Simulation summary

Within DFT-LDA, an Al2CuCo(1 1 0) slab (P4/mmm) (thickness t = 10.1 Å) (remark: doubtful) is found to have a workfunction of 5.0 eV.